Simulation summary

Cs2 F6 Pd1 (space group Fm-3m, #225) | PBE | density 4.08 g/cm³ | energy above competing phases -113 meV/atom | cohesive energy 3.50 eV/atom
Li1 S3 Ta1 (space group Pnma, #62), no spin | r²SCAN | density 4.60 g/cm³ | cohesive energy 4.92 eV/atom